Simulation summary

Q: What does DFT-r2SCAN give for Al₂GaP₂As (space group P3m1)?
A: The formation energy is -0.6 eV per atom.